Simulation summary

[r²SCAN] N1 Ta2 (P-3m1), isolated 0.47 nm thick (01-11) slab, 6-atomic-layer slab, Ta-terminated on both sides, unrelaxed spacing of 0.18 Å to the subsurface N layer: relaxed interlayer spacing (layers 1 and 2 from the top, negative as they have swapped) = -0.083 Å, relaxed interlayer spacing (layers 2 and 3 from the top) = 0.314 Å, relaxed interlayer spacing (layers 3 and 4 from the top) = 1.938 Å
[r²SCAN] NbAs (I41md), free-standing 0.69 nm thick (100) film, 4 atomic layers, with 2.4 F atoms/nm² adsorbed in an ordered layer on the top face: relaxed interlayer spacing (layers 1 and 2 from the top) = 1.623 Å, relaxed interlayer spacing (layers 2 and 3 from the top) = 1.822 Å, relaxed interlayer spacing (layers 3 and 4 from the top) = 1.629 Å